BEEF-vdW gives tetragonal intermetallic Fe₄Pd₄Pt₅ (I4/m) a magnetic moment per atom of 1.19 μB per atom.